Computed values

formula, functional, remark, migration barrier of the pair of substitutional S and a vacancy on Cu sites (along [1-10]) [eV], migration barrier of the pair of substitutional S and a vacancy on Cu sites (along [11-2]) [eV], migration barrier of the S interstitial or interstitialcy (along [1-10]) [eV], migration barrier of the S interstitial or interstitialcy (along [11-2]) [eV]
diffusion of S within the plane of the Σ3 (111)/[1-10] symmetric tilt GB of FCC Cu, GGA-PBEsol, the same calculation in r2SCAN missed its lab check, 0.75, 0.75, 0.43, 0.43